1. tetragonal Bi2Cu2O2TeSe (P4mm), (100) slab, outermost layer BiCuOSe, subsurface BiCuOTe, from the bulk band edges: HSE06 electron affinity 3.74 eV
2. monoclinic KEuPdO3 (C2/m), (100) slab, outermost layer O, subsurface EuO, from the bulk band edges: HSE06 electron affinity 1.94 eV
3. monoclinic Ca2MgMoO6 (P21/c), (001) slab, outermost layer 2 O, subsurface MgMo, from the bulk band edges: r²SCAN electron affinity 3.96 eV
4. monoclinic Ba4ErRu3O12 (Cm), (31-1) slab, outermost layer a half layer of O, subsurface Ba4ErRu3O4, from the bulk band edges: r²SCAN (remark: 4f levels left out) electron affinity 4.47 eV